Calculated properties

Calculations on Cl at the Σ19 (331) symmetric tilt boundary about the [1$\bar{1}$0] axis in fcc Cu (one solute atom per 1.11 nm²) with DFT (PBEsol) (remark: the same calculation in r2SCAN missed its lab check) yield a segregation energy from a substitutional site in bulk Cu (negative if bound) (most stable site) of -0.91 eV.